DFT results

Ga4Se3Te3 [Cm] by PBE+D3(BJ) -> avg. 1NN shell distance (Ga site) 2.711 angstrom
As4Ga8NP3 [R3m, no. 160] by DFT-PBEsol (remark: doubtful: the result may have an error that comes from the set-up or the analysis) -> avg. 1NN shell distance (Ga site) 2.310 angstrom
AsGa3NP [Cm, no. 8] by DFT-PBEsol (remark: doubtful: the result may have an error that comes from the set-up or the analysis) -> avg. 1NN shell distance (Ga site) 2.203 angstrom
As2Ga7N2P3 [Cm, no. 8] by DFT-PBEsol -> avg. 1NN shell distance (Ga site) 2.243 angstrom
F3Ga4N3 [C2, no. 5] by DFT-PBEsol -> avg. 1NN shell distance (Ga site) 2.041 angstrom
Ga2Ge2Se2S3 [P3m1], on the lattice of Sc2Ge2Se2S3 by rev-vdW-DF2 (remark: doubtful: the result may have an error that comes from the set-up or the analysis) -> avg. 1NN shell distance (Ga site) 2.584 angstrom
ordered Ga2S1.5Te1.5 [C2/m, no. 12] by r²SCAN+rVV10 -> avg. 1NN shell distance (Ga site) 2.594 angstrom
copper gallium sulfide [R3m, no. 160] by DFT-PBE (remark: doubtful) -> avg. 1NN shell distance (Ga site) 2.244 angstrom